Calculated properties

amorphous InGaZnO4 of low density (5.24 g/cm³), Zn atom (bonded to 4 O; to 3 O without the defect; 3.98 Å from the defect) at interstitial H (charge -1; as a hydroxyl; nearest metals Zn at 2.4 Å, Zn at 2.5 Å, Zn at 2.6 Å, In at 3.1 Å and Ga at 3.3 Å) by LAK on r2SCAN geometries (remark: such values missed their lab check; a learned potential made the glass; metals trap two of the electrons, and in HSE06 such forms are almost never as stable as charge +1; includes a lasting rearrangement of the glass) → ⁶⁷Zn quadrupole coupling C_Q (eQV_zz/h) -30.6 MHz